SiI$_{2}$OCH(CH$_{3}$)$_{2}$* dissociation into CH$_{3}$CH(CH$_{3}$)O* and SiI$_{2}$* on the Si/Ti-terminated Ti$_{5}$Si$_{3}$(0001) surface by harmonic transition-state theory on RPBE//rev-vdW-DF2 (remark: the program warned about an electronic state; the saddle has no imaginary mode on a rigid slab) -> log10 of the forward rate constant in s⁻¹ (200 °C) 3.7, log10 of the forward rate constant in s⁻¹ (300 °C) 5.3, log10 of the forward rate constant in s⁻¹ (400 °C) 6.5, log10 of the backward rate constant in s⁻¹ (300 °C, per site at unit coverages) -2.8
w-aluminum nitride, substitutional P impurity at the N site, net magnetization 1 μB (q = +1), 0 μB (q = 0) by DD-r2SCAN (remark: such values missed their lab check) -> vertical emission energy if radiative (electron capture at charge +1) 4.33 eV, vertical photoionization energy (electron release from charge 0) 5.99 eV, vertical emission energy if radiative (hole capture at charge 0) 0.65 eV, vertical photoionization energy (hole release from charge +1) 2.32 eV
polar orthorhombic hafnia (Pca2$_{1}$), substitutional Ti impurity at the Hf site, charge -2, spin 1, about C1 symmetry, nucleus: O with 2 Hf at 2.03 to 2.04 Å and 1 Ti at 2.15 Å, 2.15 Å from the atom with the most spin by HSE (remark: the electron may be partly the host's own; the sign means little, as η is near 1) -> quadrupole coupling eQVzz/h of ¹⁷O 1.24 MHz, field-gradient asymmetry η 0.92
HfZrO$_{4}$ (HZO) (Pc), substitutional Al impurity at the Zr site, net magnetization 1 μB (q = 0), 0 μB (q = -1) by HISS (remark: the same atoms are lower as another defect; such barriers missed their lab check, and real ones can be far lower) -> classical capture barrier from the configuration-coordinate curves (electron capture at charge 0) 2.01 eV, Marcus capture barrier (electron capture at charge 0) 1.70 eV